First-principles data

r2SCAN+rVV10 gives Ga1 Ge2 La2 (space group C2/m, #12) an incompressibility of 68 GPa.

r2SCAN gives In1 Ti2 W1 (space group P4/mmm, #123) an incompressibility of 145 GPa.

r2SCAN+D4 gives rhombohedral GST427 an incompressibility of 37 GPa.

r2SCAN+U gives O8 Sr2 Ti3 (space group C2/m, #12) an incompressibility of 129 GPa.